RhNaSe2 (R-3m) | HISS | theoretical smallest valence-to-conduction band gap at the same k-point 2.389 eV | directionally averaged hole effective mass (harmonic mean) 0.789 m_e | G_VRH 33.83 GPa | Hill-averaged Young's modulus 86.05 GPa | elastic modulus C11 148.2 GPa | elastic modulus C12 44.73 GPa